DFT results

O6Si2V (C2/c) by r²SCAN → largest single-site spin moment (m_max) 0.841 μB